At the EAM (force field) level, Al4Ni3Co (R-3m) shows a V/N of 11 Å^3/atom.

At the TPSS level, AgZrSi2 (P4/nmm) (+5.4% shear strain between [110] and [001]) shows a density of states within about 0.2 eV of the Fermi energy of 0.400 states/eV per atom.